DFT results

| compound | experiment | functional | bulk modulus B0 [GPa] |
|---|---|---|---|
| hcp Pt | Pt (Fm-3m): bulk modulus 280 GPa (polycrystal, annealed, commercial purity) | MEAM (force field) | 288 |